{"compound": "Al1 Ga1 Ge2 Nb5 Ta3", "space_group": "P1, no. 1", "method": "r2SCAN meta-GGA", "mean distance from Nb to its 15 nearest neighbours [Å]": 3.074}